{"compound": "C28H28CoN2O12", "space_group": "P-1", "method": "r²SCAN+rVV10", "average Bader charge of N [e]": -1.35, "average Bader charge of H [e]": 0.26, "average Bader charge of Co [e]": 1.45, "average Bader charge of C [e]": 0.33, "average Bader charge of O [e]": -1.26}